| compound | symmetry | functional | remark | result |
|---|---|---|---|---|
| Na2Ca3Ta2O9 | R32 | r2SCAN meta-GGA | signs depend on the cell's orientation | Pockels coefficient (r11) -1.57 pm/V; Pockels coefficient (r41) 0.12 pm/V |
| GaPSe2S2 | P222 | r²SCAN and r²SCAN+rVV10 | signs depend on the cell's orientation | Pockels coefficient (r52) 1.88 pm/V; Pockels coefficient (r41) 1.27 pm/V; Pockels coefficient (r63) 1.02 pm/V |
| BPS4 | I222 | r²SCAN and r²SCAN+rVV10 | signs depend on the cell's orientation | Pockels coefficient (r41) 2.30 pm/V; Pockels coefficient (r52) 1.08 pm/V; Pockels coefficient (r63) 1.01 pm/V |
| melilite-type Nd2Be2SiO7 | - | r2SCAN meta-GGA | signs depend on the cell's orientation | Pockels coefficient (r41) -0.41 pm/V; Pockels coefficient (r63) -0.34 pm/V |